ordered Mg$_{0.2}$Cd$_{0.8}$S (space group I-4m2), I replacing S (I$_\text{S}$) (site 2 of 3), 1 in every 15 substituted / DFT-r2SCAN / lattice constant a 4.182 Å / lattice constant c 29.49 Å / mean distance from the doped site to its 4 nearest neighbours 3.001 Å / change in volume per atom 3.914 %